Relaxed structures from a DFT study of a Ga vacancy near the interface of SiO2 on the polar faces of GaN

They can include metastable forms and reference structures, such as a clean host or a free molecule. Learned potentials proposed many of the starting structures, and made any amorphous part.

A periodic cell (Ga157H12N150O146Si66, charge -1, net moment 2 μB), relaxed in HSE06:
531
Lattice="11.0371 11.4701 0 -11.9201 11.4701 0 0.483 -0.349 25.1699" pbc="T T T"
N -9.155 8.856 0.445
N -3.01 7.198 0.479
Si 4.283 9.337 0.593
N -6.861 11.138 0.598
N -3.433 18.752 0.563
N -2.1 4.167 0.701
N 0.174 6.512 0.684
N -6.062 8.011 0.677
N -2.496 15.637 0.685
N 5.793 16.308 0.734
N 2.791 17.185 0.711
N -0.308 17.946 0.736
N 3.24 5.757 0.776
N -3.718 10.35 0.848
N 1.528 11.809 0.827
N 0.605 14.893 0.827
N -5.654 16.44 0.769
N -1.197 21.036 0.849
N -1.175 1.168 0.919
N 1.028 3.471 0.861
N -0.663 9.535 0.859
N 7.704 10.35 0.886
N -10.032 11.934 0.862
N -1.532 12.617 0.877
N 6.732 13.326 0.927
N -4.683 13.422 0.884
N 3.665 14.08 0.961
N -7.772 14.211 0.955
N 5.355 8.141 1.137
N 2.603 8.847 1.106
Ga -3.472 5.42 1.242
Ga -7.385 9.371 1.207
Ga -3.871 16.93 1.238
Ga -0.336 4.753 1.337
Ga -1.197 7.717 1.254
Ga -4.268 8.546 1.308
Ga -10.438 10.094 1.328
N 4.554 10.896 1.263
Ga -8.186 12.387 1.323
Ga 1.452 18.529 1.261
Ga -1.658 19.207 1.285
Ga 2.803 4.004 1.43
Ga 5.016 6.298 1.369
Ga 1.936 7.017 1.404
Ga 7.173 8.546 1.405
Ga -5.13 11.614 1.36
Ga -2.883 13.887 1.408
Ga 8.522 13.881 1.442
Ga 2.358 15.426 1.416
Ga -0.768 16.187 1.355
Ga 4.565 17.664 1.352
Ga 0.559 1.71 1.495
Ga 1.117 10.042 1.458
Ga -1.967 10.86 1.484
Ga 9.445 10.87 1.508
Ga 6.308 11.524 1.52
Ga 3.286 12.256 1.51
Ga 0.206 13.105 1.456
Ga 5.426 14.612 1.528
Ga -5.998 14.722 1.479
N -3.411 5.496 3.24
N -7.366 9.326 3.21
N 1.484 18.523 3.245
N -0.321 4.727 3.308
N -6.474 6.259 3.297
N -1.214 7.766 3.252
N -4.272 8.536 3.264
N -10.434 10.076 3.29
N -5.143 11.596 3.328
N -8.224 12.368 3.318
N -0.737 16.184 3.318
N -3.817 16.965 3.26
N -1.625 19.246 3.274
N 0.592 1.684 3.419
N -2.51 2.445 3.395
N 2.786 3.974 3.376
N 5.008 6.224 3.367
N 1.893 7.009 3.367
N 7.266 8.542 3.374
N 1.025 10.07 3.395
N -2.038 10.836 3.411
N 9.444 10.845 3.437
N 0.181 13.129 3.394
N -2.926 13.894 3.369
N -6.015 14.66 3.419
N 5.438 14.658 3.444
N 2.351 15.45 3.356
N 6.379 11.611 3.467
N 3.226 12.388 3.458
N 4.126 9.308 3.682
Ga 0.115 6.504 3.946
Ga -2.964 7.258 3.927
Ga 5.495 7.995 3.94
Ga -6.049 8.055 3.904
Ga -9.107 8.823 3.922
Ga -6.914 11.093 3.937
Ga -2.518 15.702 3.948
Ga 2.793 17.246 3.93
Ga -0.289 17.987 3.9
Ga -1.173 1.171 4.027
Ga 1.02 3.479 3.988
Ga -2.087 4.245 3.951
Ga -5.15 4.999 3.967
Ga 3.256 5.749 3.993
Ga 2.32 8.781 4.022
Ga -0.741 9.529 3.982
Ga -3.827 10.319 3.952
Ga 7.68 10.309 4.045
Ga 4.59 11.13 4.012
Ga 1.476 11.848 4.048
Ga -9.988 11.859 3.952
Ga -1.599 12.633 4.008
Ga -4.699 13.377 3.985
Ga 6.781 13.392 4.05
Ga -7.801 14.156 3.98
Ga 3.656 14.172 4.04
Ga 0.583 14.93 3.981
Ga -5.57 16.459 3.974
Ga -3.364 18.718 3.966
Ga -1.151 21.013 3.958
N 1.014 3.466 5.928
N -2.09 4.25 5.91
N -5.156 5.009 5.919
N 3.252 5.753 5.939
N 0.132 6.517 5.913
N -2.961 7.277 5.895
N -6.035 8.055 5.882
N -9.107 8.832 5.888
N -0.728 9.551 5.931
N -3.825 10.323 5.915
N -6.913 11.093 5.91
N -10.006 11.857 5.913
N -4.717 13.384 5.934
N -7.816 14.164 5.945
N 0.577 14.927 5.924
N -2.524 15.704 5.91
N -5.582 16.462 5.939
N 2.807 17.241 5.881
N -0.288 17.991 5.878
N -3.379 18.734 5.935
N -1.148 21.029 5.915
N -1.174 1.168 5.979
N 5.467 8.031 5.954
N 2.354 8.818 5.978
N 7.668 10.323 5.992
N 4.574 11.111 5.997
N 1.462 11.853 5.986
N -1.609 12.63 5.965
N 6.756 13.405 5.982
N 3.658 14.18 5.984
Ga -2.513 2.462 6.548
Ga -0.316 4.725 6.541
Ga 1.922 7.018 6.536
Ga -8.247 12.368 6.537
Ga -2.957 13.917 6.535
Ga -6.035 14.683 6.548
Ga 2.327 15.479 6.546
Ga -0.755 16.204 6.516
Ga 1.485 18.514 6.497
Ga -1.621 19.26 6.544
Ga 0.615 1.676 6.561
Ga 2.772 3.984 6.56
Ga -3.408 5.512 6.586
Ga -6.475 6.279 6.556
Ga 5.016 6.258 6.59
Ga -1.203 7.784 6.554
Ga 7.22 8.535 6.598
Ga -4.275 8.55 6.558
Ga -7.346 9.316 6.556
Ga 4.147 9.306 6.583
Ga -10.439 10.087 6.567
Ga 1.019 10.075 6.609
Ga -2.054 10.824 6.552
Ga 9.446 10.824 6.567
Ga -5.144 11.602 6.55
Ga 6.345 11.609 6.597
Ga 3.232 12.373 6.578
Ga 0.161 13.149 6.587
Ga 5.439 14.702 6.569
Ga -3.839 16.967 6.6
N 1.501 18.523 8.429
N 0.624 1.672 8.524
N 2.734 4.005 8.505
N -0.323 4.713 8.486
N -6.471 6.281 8.523
N 1.943 7.035 8.461
N -1.206 7.795 8.504
N -4.266 8.56 8.527
N -7.334 9.317 8.537
N -10.443 10.096 8.548
N -2.033 10.818 8.506
N 9.459 10.818 8.515
N -5.138 11.608 8.511
N -8.262 12.374 8.494
N 3.221 12.381 8.527
N -2.975 13.916 8.475
N 8.501 13.932 8.476
N -6.054 14.694 8.505
N 5.422 14.711 8.514
N 2.299 15.499 8.482
N -0.771 16.198 8.466
N -1.638 19.274 8.501
N -3.431 5.513 8.555
N 5.01 6.263 8.558
N 7.222 8.554 8.566
N 4.148 9.314 8.573
N 1.025 10.089 8.577
N 6.349 11.616 8.554
N 0.177 13.15 8.554
N -3.865 16.971 8.574
Ga 0.171 6.518 9.012
Ga -1.642 12.638 9.045
Ga 9.847 12.65 9.02
Ga -0.268 17.999 9.001
Ga -2.091 4.228 9.135
Ga 2.353 8.789 9.145
Ga -6.916 11.137 9.101
Ga 4.568 11.133 9.125
Ga -4.739 13.412 9.129
Ga 6.743 13.428 9.134
Ga -7.85 14.196 9.055
Ga 3.624 14.212 9.05
Ga 0.559 14.968 9.147
Ga -2.53 15.683 9.14
Ga 1.911 20.273 9.133
Ga 0.994 3.461 9.189
Ga 3.236 5.765 9.187
Ga -2.958 7.287 9.2
Ga -6.001 8.032 9.195
Ga 5.48 8.02 9.215
Ga -0.727 9.542 9.216
Ga -3.795 10.342 9.168
Ga 7.697 10.341 9.175
Ga -9.995 11.87 9.215
Ga 1.491 11.86 9.21
Ga -5.637 16.449 9.25
Ga 5.838 16.468 9.236
Ga 2.794 17.259 9.162
Ga -3.387 18.749 9.206
Ga -1.152 21.019 9.206
N 0.235 6.523 10.877
N -1.643 12.65 10.945
N 9.804 12.667 10.897
N -7.917 14.233 10.941
N 3.553 14.247 10.929
N -0.215 18.005 10.871
N -2.112 4.218 11.075
N 3.244 5.768 11.111
N -9.091 8.814 11.087
N 2.386 8.806 11.092
N -3.733 10.373 11.113
N 7.757 10.376 11.124
N -6.938 11.161 11.076
N 4.545 11.161 11.108
N -4.775 13.42 11.078
N 6.693 13.443 11.082
N -2.547 15.664 11.089
N 2.802 17.26 11.084
N 0.909 3.438 11.215
N -2.964 7.279 11.177
N -5.985 8.061 11.221
N 5.496 8.055 11.238
N -0.685 9.481 11.226
N 0.491 14.962 11.161
N -3.396 18.743 11.187
N -1.121 20.967 11.242
N -9.981 11.883 11.28
N 1.508 11.887 11.288
N -5.692 16.428 11.27
N 5.782 16.445 11.252
Ga 4.14 9.349 11.464
Ga -7.334 9.357 11.457
Ga 0.076 13.127 11.523
Ga -0.365 4.853 11.611
Ga -0.811 16.335 11.609
Ga 0.449 1.585 11.693
Ga -1.121 7.604 11.665
Ga -1.943 10.884 11.728
Ga 9.551 10.919 11.676
Ga -5.118 11.627 11.701
Ga 6.37 11.64 11.683
Ga -8.161 12.52 11.71
Ga 3.327 12.535 11.725
Ga -2.984 13.871 11.697
Ga 8.491 13.898 11.663
Ga -6.182 14.588 11.717
Ga 5.285 14.609 11.702
Ga -1.563 19.084 11.667
Ga 2.733 4.002 11.786
Ga -3.451 5.462 11.768
Ga 1.909 7.005 11.785
Ga 2.303 15.5 11.768
Ga -3.889 16.922 11.776
Ga 1.465 18.485 11.771
Ga -4.203 8.63 11.888
Ga 7.279 8.626 11.883
Ga -10.378 10.042 11.907
Ga 1.084 10.031 11.896
Ga 4.921 6.278 11.98
Ga 4.477 17.757 11.958
O -0.86 6.076 13.057
O -1.288 17.51 13.076
O 10.514 11.808 13.185
O -7.006 13.53 13.196
O 4.395 13.561 13.181
H 2.746 3.929 13.315
H 1.704 6.917 13.3
O -1.18 11.534 13.307
H 2.277 15.428 13.297
H 1.239 18.4 13.282
O -5.389 11.203 13.408
O 6.206 11.345 13.426
O -3.055 13.384 13.438
O 8.506 13.478 13.425
O -3.295 5.307 13.56
O 1.426 9.688 13.628
O -3.742 16.805 13.569
O -4.084 8.932 13.689
O 7.392 8.968 13.674
O 0.965 21.22 13.66
O 4.76 6.447 13.807
O 4.285 17.842 13.784
Si -1.88 5.601 14.241
Si 9.38 12.412 14.245
Si -2.222 12.306 14.304
Si -2.319 17.037 14.258
Si -4.521 10.314 14.426
Si 7.062 10.386 14.384
O 8.487 11.141 14.735
O 3.518 10.62 14.83
Si -6.962 13.882 14.802
Si 4.464 13.947 14.776
O 5.562 15.156 14.835
O -1.31 4.276 14.939
Si -9.158 9.496 14.942
Si 2.333 9.491 14.921
O -3.206 11.161 14.911
O -5.885 15.106 14.925
O -1.813 15.676 14.941
O 2.68 19.563 14.899
O 3.09 8.067 15.034
O -8.043 10.681 14.987
Si 3.414 18.141 15.11
Si 3.911 6.679 15.161
O 2.83 5.46 15.336
O -1.904 6.838 15.283
O -8.429 14.346 15.294
O 3.03 14.42 15.348
O 2.29 16.962 15.322
O -2.296 18.244 15.335
O -0.906 1.697 15.461
O -1.403 13.107 15.457
O 4.953 12.695 15.647
O 0.979 3.498 15.693
O -5.535 10.146 15.692
O 6.061 10.271 15.672
O -6.501 12.644 15.719
O 0.491 14.923 15.672
Si -0.592 3.222 15.92
Si 2.501 3.991 15.919
Si 4.684 11.111 15.852
Si -1.08 14.625 15.921
Si 1.976 15.5 15.942
O -4.2 5.899 15.995
Si -6.828 11.075 15.988
Si 6.28 15.834 16.12
O -4.569 17.286 16.073
O 1.436 9.688 16.238
Si -5.173 15.769 16.222
O 1.044 21.014 16.306
Si -3.034 6.974 16.417
O -6.789 6.77 16.536
Si -3.424 18.386 16.473
O 4.778 6.765 16.574
O -3.376 8.544 16.64
O 8.143 8.496 16.635
O 7.438 14.84 16.635
O -1.128 9.979 16.745
O -4.051 14.75 16.758
O -1.461 21.29 16.803
O 4.088 10.907 17.333
O 5.131 15.912 17.267
O -1.164 3.385 17.444
Si 0.328 9.606 17.38
Si 8.98 9.64 17.435
Si -2.573 9.714 17.44
O -6.318 15.903 17.361
O 2.675 4.037 17.501
O -7.301 10.859 17.516
O -1.6 14.796 17.465
O 2.063 15.606 17.533
Si -0.007 21.026 17.496
O 8.093 10.983 17.583
O -3.533 10.988 17.693
O -2.461 6.479 17.843
Si 4.747 17.388 17.84
Si 5.241 5.922 17.908
O -2.854 17.967 17.924
Si -2.703 3.241 17.985
O 0.263 8.092 17.999
Si -3.115 14.671 18.085
O 0.052 19.601 18.277
O 0.742 10.716 18.502
O -10.672 10.763 18.525
O -4.967 6.422 18.669
O 8.075 13.307 18.715
O 6.567 6.401 18.767
Si 2.67 4.859 18.871
O 3.989 5.811 18.925
O -2.14 9.267 18.944
Si 4.366 11.352 18.854
O 5.914 11.771 18.929
Si 7.506 11.812 18.855
O -3.358 13.289 18.866
O 3.559 17.251 18.918
O 1.337 5.779 18.986
Si -3.435 5.968 19.032
O 9.321 9.233 18.967
Si -7.121 11.385 19.036
Si -3.997 11.816 19.019
Si 2.228 16.323 18.955
O -3.188 4.364 19.055
O -3.552 15.839 19.127
Si -3.799 17.446 19.139
O -5.584 11.845 19.187
Si 0.787 7.269 19.297
O -8.025 12.714 19.25
O 3.513 12.668 19.256
O 0.968 17.28 19.3
Si 0.517 18.806 19.614
O 3.967 10.037 19.732
O 2.077 8.118 19.758
O 2.738 3.696 19.97
O -7.53 10.163 20.044
Si -10.833 11.332 20.039
Si 0.656 11.3 20.015
O 2.41 15.101 19.984
O 1.523 1.406 20.211
O 8.028 11.122 20.231
O 1.125 12.836 20.192
O 1.813 19.568 20.208
Si -2.119 10.108 20.332
Si 9.317 10.157 20.3
O -3.411 11.067 20.337
Si 2.598 13.532 20.286
Si -8.935 13.601 20.269
O -2.99 6.616 20.427
O -0.382 7.125 20.429
Si 2.774 9.322 20.547
O -0.854 11.095 20.517
O 10.583 11.141 20.457
O -3.291 18.087 20.527
O -0.719 18.769 20.668
Si -8.677 9.432 20.941
O 1.662 10.429 20.936
O -9.911 10.475 21.048
Si -1.779 7.345 21.221
Si -2.177 18.948 21.349
O -2.07 8.926 21.413
O 9.289 9.038 21.434
O 3.339 13.524 21.728
O -8.171 13.636 21.672
O 3.268 8.674 21.937
O 5.061 11.54 21.9
O -6.463 11.736 22.39
O -8.259 8.995 22.453
O -1.877 6.74 22.747
Si 4.423 12.815 22.68
Si -7.206 13.088 22.833
O -2.128 18.57 22.926
O 0.99 7.485 23.052
Si 2.391 8.263 23.24
Ga 5.58 10.437 23.184
O -5.805 8.997 23.438
O -0.478 4.568 23.535
O 4.986 5.207 23.488
O 5.554 13.661 23.457
O -1.421 13.763 23.518
O 4.455 15.932 23.495
O -1.111 16.317 23.525
O 0.748 19.086 23.506
O -1.741 2.173 23.646
O -3.155 4.35 23.629
O -4.524 6.574 23.634
O 0.923 12.111 23.591
O -6.274 14.133 23.594
O 1.848 16.488 23.598
O -4.493 17.538 23.561
O 1.045 1.103 23.738
O 2.304 4.846 23.673
O -3.628 15.069 23.671
O -3.193 8.635 23.817
O -1.528 10.573 23.835
O 9.734 10.589 23.844
Ga -5.859 10.764 23.764
O 7.131 11.062 23.795
O -4.091 11.227 23.819
O 3.821 18.376 23.79
Si 1.87 20.165 23.791
Ga 0.772 5.832 23.853
Si -2.964 7.052 23.904
O 7.914 8.583 23.853
O -9.874 10.162 23.911
O 3.55 12.008 23.869
O -8.279 12.458 23.948
Ga 6.123 15.412 23.94
Ga -5.297 15.874 23.892
Ga 0.273 17.378 23.934
Si -1.721 3.721 24.048
O 2.077 9.696 24.004
Si -2.079 15.13 24.009
Si -3.392 18.545 23.966
Ga -0.691 0.806 24.122
O 3.276 7.209 24.111
Si -5.757 7.574 24.076
O 4.838 9.184 24.15
Ga -0.824 12.216 24.077
Si 3.313 16.844 24.085
Si 3.637 5.59 24.16
Si 2.121 11.317 24.236
Si 8.289 10.078 24.293
Si -3.008 10.158 24.253
Si -9.652 11.716 24.275
H 1.546 3.1 25.008
H -0.193 9.301 25.013
H -4.214 13.122 25.03
H 1.104 14.532 24.975
H -0.771 20.785 25.004
H 7.168 12.915 25.075
H 4.232 13.686 25.116
H -7.148 13.944 25.104
